{"formula": "bare (0001) face of ruthenium", "case": "reaction C4H9S* → C4H9* + S* at a full inhibitor layer of butanethiol (bound by BuSH → C4H9S* + ½ H2; 5.7 per nm²), 1.57 nm² cell", "xc": "r²SCAN+rVV10", "d_TS(S–C) of the bond cleaved in the reaction [Å]": 2.33, "lower bound on the magnitude of the imaginary vibrational frequency at the transition state [cm⁻¹]": 288, "E_a(with ZPE) − E_a(without ZPE) [eV]": -0.06}
{"formula": "bare Co(0001)", "case": "reaction C4H9S* → C4H9* + S* at a full inhibitor layer of butanethiol (bound by BuSH → C4H9S* + ½ H2; 6.1 per nm²), 1.47 nm² cell", "xc": "r²SCAN+rVV10", "remark": "other bonds change too", "d_TS(S–C) of the bond cleaved in the reaction [Å]": 2.54, "lower bound on the magnitude of the imaginary vibrational frequency at the transition state [cm⁻¹]": 107}